Simulation summary

According to ωB97M-V//r²SCAN+rVV10, HexSH adsorbed on hydroxylated monoclinic ZrO2(-111), with 4.5 bridging OH per nm² (coverage 0.75 per nm², reacted: split into C6H13S (on Zr) and H (on O), 1 S-H bond opened) (remark: not checked against measurements; other products may be lower) has a reaction energy for chemisorption from the gas, with reaction at the surface (negative = exothermic) of -1.31 eV.

At the HISS level, Cl on O's site in amorphous In-Ga oxide (In:Ga = 1:1) (at an O site originally bonded to Ga at 1.83 Å, In at 2.11 Å, In at 2.16 Å) (remark: a learned potential made the glass; not checked against measurements; one site in one model) shows a (+/-) transition level below the conduction band of -0.58 eV.

According to ωB97X-D3(BJ), gaseous MgEt2⁻ (doublet, anion of: diethylmagnesium) has a Hirshfeld atomic charge of Mg of 0.01 e, a least positive Hirshfeld charge on one ethyl ligand of -0.51 e, a most positive Hirshfeld charge on one ethyl ligand of -0.49 e, a Hirshfeld N_α − N_β for the Mg atom of 0.79, a lowest Hirshfeld spin population on one ethyl ligand of 0.09 and a highest Hirshfeld spin population on one ethyl ligand of 0.12.

According to rev-vdW-DF2, ZrCp(NMe2)3 adsorbed on bare NiSi(010), in the setting Pnma, whose b is the shortest axis (coverage 0.44 × 10¹⁴ cm⁻², molecular state) (remark: not checked against measurements; the thin slab distorts; the surface is metastable, as it has a lower form) has an energy of adsorption, negative when adsorption is favorable of -2.25 eV.

At the DD-PBE0 on HSE06 geometries level, Fe on Ga's site next to a vacancy of N in wurtzite GaN (P63mc) (charge 0, spin 2, about Cs symmetry, nucleus: N with 3 Ga at 1.92 to 1.95 Å and 1 Fe at 1.99 Å, 1.99 Å from the atom with the most spin) shows an a_iso(¹⁴N) of 2.85 MHz, a nitrogen-14 anisotropic hyperfine parameter (A∥ − a)/2 of 0.50 MHz, a quadrupolar coupling constant C_Q for nitrogen-14 of -0.95 MHz and a Voronoi spin population of the atom of 0.093 electrons.

According to ωB97M-V//ωB97X-D3(BJ), the gas-phase dissociation GaCl2(Me-amd)⁺ → GaCl(Me-amd)⁺ + Cl (Me-amd: N,N'-dimethylacetamidinato) (remark: not checked against measurements) has a 0 K dissociation energy of 2.32 eV.

At the harmonic transition-state theory on rev-vdW-DF2 level, CH3N(C)CH3* → CH3N(C)CH2* + H* on Rh(111) (remark: this method missed its lab check on barriers) shows a log10 of the forward rate constant in s⁻¹ at 200 °C of 1.3, a log10 of the forward rate constant in s⁻¹ at 300 °C of 3.2, a log10 of the forward rate constant in s⁻¹ at 400 °C of 4.6 and a log10 of the backward rate constant in site⁻¹ s⁻¹ at 300 °C and unit coverages of 6.9.

At the transition-state theory on r²SCAN+rVV10 level, the reaction [C4H10O3P]* + Mo(cht)(CO)3 → [C4H10O3P]Mo(cht)(CO)2* + CO (Mo(cht)(CO)3 = tricarbonyl(cycloheptatriene)molybdenum) at a full inhibitor layer of butylphosphonic acid (bound by BuPO3H2 + OH* → PC4H10O3* + H2O; 5.4 per nm²), less one molecule per cell, on amorphous Al2O3 with 7.2 OH/nm² (1.11 nm² supercell, gas pressure 10 Pa) (remark: not checked against measurements; one patch of a glass that a learned potential made; the reference layer relaxed to a lower form; the separated products may be too high; the slab has a lower form; with estimated vibrations) shows an Arrhenius-form activation energy for release of the gaseous product from the surface at 250 °C of 0.51 eV, a log10 A (s⁻¹) for desorption of the gaseous product at 250 °C of 15.9 and a common logarithm of k_des in s⁻¹ for the volatile product at 250 °C of 11.0.

At the RPBE//r²SCAN+rVV10 level, the etch step (*O)2ZrF2 + H2O(g) → (*O)ZrF2(OH)···*OH (H2O adding across the Zr-O back bond; once the site has reacted with 1 HF; Zr in place of the reacting Si atom; the site also has a dative bond to *OH) on α-cristobalite SiO2(101) surface with 4.9 single silanols/nm² (1.63 nm² supercell) (remark: r2SCAN+rVV10 missed its lab check on barriers) shows an activation energy E_a with respect to the adsorbed reactant state of 0.75 eV, a TS energy relative to isolated reactants of 0.35 eV and a reverse activation energy of 0.05 eV.

According to ωB97X-D3(BJ), gaseous MoO2Cl2(OH2)⁺ (doublet, cation of: aquadichlorodioxomolybdenum) has a maximum Cl–Mo–O valence angle of 147 °, a smallest O–Mo–O bond angle of 92 ° and a maximum O-Mo-O angle of 108 °.

At the r2SCAN meta-GGA level, an O atom (bonded to 1 In, 1 Ga and 1 Zn; 3.84 Å from the defect) at interstitial H (charge -1; as a hydroxyl; nearest metals Ga at 2.4 Å, Zn at 2.5 Å, Zn at 2.6 Å, In at 2.7 Å and In at 2.8 Å) in amorphous InGaZnO4 cooled from the melt at 3 K/ps (remark: not checked against measurements; a learned potential made the glass; metals trap two of the electrons, and in HSE06 such forms are almost never as stable as charge +1; includes a lasting rearrangement of the glass; without the cell's charged background, about 0.2 eV higher per unit of positive charge; with the core hole its sign may differ) shows an O 1s binding energy shift in the initial-state approximation, relative to the O mean in the pristine film of -0.33 eV and an initial-state chemical shift of the O 1s XPS binding energy from the same atom's defect-free value of -0.10 eV.

At the ωB97X-D3(BJ) level, gaseous IrOBr⁺ (doublet, cation of: bromooxoiridium) shows a distance between Ir and O of 1.625 Å, a distance between Ir and Br of 2.243 Å and a Br–Ir–O valence angle of 138 °.

At the PBE0-D3(BJ)/SMD//B3LYP-D4 level, aqueous-phase scission of the gallium–nitrogen bond in Ga(OH)2(H2O)-NHGa(OH)2(H2O) (a molecular model for GaN) by H3PO4 (3 extra explicit H2O, [etchant] = 1 M, incoming ligand coordinates to the metal first) (remark: this method missed its lab check; the metal has fewer neighbors than in many solids, so may react far more easily than its film; the metal may hold too few waters; ωB97M-V's barriers on metals are below measured ones; forms with a further bridge, which can be much lower, were left out) shows a Gibbs free energy of activation ΔG‡ at 25 °C for the greatest climb from the reactants or any previously reached minimum of 65.9 kJ mol⁻¹ and a log10 of the pseudo-first-order Eyring rate constant per bond in s⁻¹ at 25 °C and 1 mol/L etchant of 1.3.

At the scalar-relativistic PBE0 level, a neutral Ca atom interacting with a neutral Re atom in vacuum (zero of energy at infinitely separated atoms, lowest electronic state obtained) (remark: not checked against measurements) shows an energy relative to the separated atoms at R = 0.3 Å of 8537.3 eV, an energy relative to the separated atoms at R = 0.35 Å of 5705.0 eV, an energy relative to the separated atoms at R = 0.4 Å of 3918.6 eV, an energy relative to the separated atoms at R = 0.45 Å of 2745.7 eV, an energy relative to the separated atoms at R = 0.5 Å of 1972.0 eV and an energy relative to the separated atoms at R = 0.6 Å of 1088.6 eV.

According to a collision-limit estimate on ωB97M(2)//PBE0-D3(BJ), the gas-phase reaction Ge(NH2)2(NMe2)2 → Ge(NH2)2(NMe2) + NMe2 (remark: not checked against measurements) has a log10 of the upper-bound first-order rate constant (s⁻¹) in the high-pressure limit at 200 °C of -14.4, a log10 of the upper-bound first-order rate constant (s⁻¹) in the high-pressure limit at 300 °C of -8.3 and a log10 of the upper-bound first-order rate constant (s⁻¹) in the high-pressure limit at 400 °C of -4.1.

According to PBEsol ΔSCF on HSE06 geometries, a Si atom (bonded to 1 N at 1.88 Å and 2 C at 2.03 to 2.05 Å; 0.0 Å from the defect's centre; 0.4 Å into the 4H-SiC from the interface) at a Si dangling bond (backed by two C and one N) (charge -1; 0.4 Å into the 4H-SiC from the interface) in a stack of nitrided SiO2 layer on (11-20)-oriented 4H-SiC (remark: atoms' shifts narrowly missed their lab check; one small model of the interface; the frozen core made Si's shifts 12% too large in test molecules) has a Si 2p binding energy shift with respect to the same atom without the defect of -1.88 eV, a Si 2p binding-energy shift excluding final-state screening, vs. the same atom with no defect of -1.64 eV and a screening part of the defect-induced Si 2p core-level shift (same atom, with vs. without the defect) of -0.24 eV.

According to r²SCAN+rVV10, the reaction Hf(NEtMe)4 → Hf(NEtMe)3* + NEtMe* (Hf(NEtMe)4 = tetrakis(ethylmethylamido)hafnium) at a full inhibitor layer of pyridine (bound by pyridine → pyridine*; 2.5 per nm²) on clean (0001) surface of ruthenium (1.57 nm² surface unit cell) (remark: an unconfirmed saddle; the inhibitors move aside, over an unknown barrier) has a q_Bader of the reacting Ru atom at the transition state of 0.21 e, a q_Bader of the reacting Hf atom at the transition state of 2.40 e and a q_Bader of the reacting N atom at the transition state of -1.09 e.

According to rev-vdW-DF2, COOH adsorbed on Mo/N-terminated β-Mo2N(001) has an adsorbate net charge from Bader charge analysis of -0.83 e, a work function shift on adsorption at 1 adsorbate per 1.08 nm² of -0.02 eV and a highest unscaled harmonic adsorbate frequency ω_max of 3470 cm-1.

According to r²SCAN+rVV10//rev-vdW-DF2, SiHCl3(ads) → SiHCl2(ads) + Cl(ads) on Si-terminated IrSi(011) (axes b < a < c) (remark: the same calculation in rev-vdW-DF2 missed its lab check; the path may rise further; only an estimate, as no saddle converged) has a transition-state energy relative to the adsorbed reactant of 0.10 eV and an E_TS relative to the gas-phase reactant of -0.44 eV.

At the TASK on r²SCAN geometries level, bulk SiGe (F-43m) in which 3.12% of the germanium sites are occupied by bismuth (impurity density 7.3×10²⁰ cm⁻³) (chemically ordered alloy, periodic neutral impurities, r2SCAN lattice of the undoped host, spin-orbit coupling neglected) (remark: the same calculation in HSE06 missed its lab check) shows a theoretical band-gap change ΔE_g for jellium electron doping of the pure host to the same carrier concentration of -0.025 eV, an electron effective mass from the plasma frequency (undoped host in jellium, same n) of 0.352 mₑ and a Drude plasma frequency of the pristine host with the same electron concentration and a uniform compensating background of 1.69 eV.

At the r²SCAN+rVV10 level, the band of the N-C stretch of CH2 bonded to C and N (mixed with the N-C stretch of CH3 bonded to N; skeletal bend at Hf bonded to three N and Si; the higher in wavenumber of 2 such; 3 modes per cell) at the reacting site after the step Si-H* + Hf(NEtMe)4 → Si-Hf(NEtMe)3* + HNEtMe on 2×1-reconstructed (100) face of silicon with one hydrogen atom chemisorbed on every dimer atom (1.2 nm² supercell) (remark: not checked against measurements; this method's intensities are noisy on Si and Ge, and weak ones by twofold or more; the product may have lower forms) shows an infrared band strength per cell for out-of-plane polarisation of 21 km/mol.

According to HSE06 at r²SCAN's lattice, aluminum replacing gallium neighboring hydrogen in an interstitial position in β-Ga2O3 (No. 12) (charge +1, at a 6-fold site of Ga, Cs symmetry, local vibrational mode: the 2nd highest of 2, a bend or wag of H across its bond to O) has a harmonic frequency of 1030 cm-1.

According to HSE06 on r²SCAN+rVV10 geometries, cerium-doped ZrO2 in the polar Pca2_1 phase, Ce on 6.25% of cation sites (Zr30Ce2O64 SQS supercell, one configuration, matched to the polar phase's (111) plane at +3% biaxial strain, own lowest-energy orientation) (remark: not checked against measurements) has a top of the occupied states relative to that of the polar orthorhombic Pca2_1 film, anion-aligned of 0.00 eV and a CBM relative to the polar Pca21 film's CBM, anion-aligned of 0.00 eV.

At the a collision-limit estimate on ωB97M-V//PBE0-D3(BJ) with Lindemann falloff level, the gas-phase reaction vtms → Si(CH3)2(CHCH2) + CH3 (vtms: vinyltrimethylsilane, SiC5H12) (remark: not checked against measurements) shows a log₁₀ k_ub (s⁻¹), upper bound at T = 300 °C and p(N2) = 100 Pa of -16.4.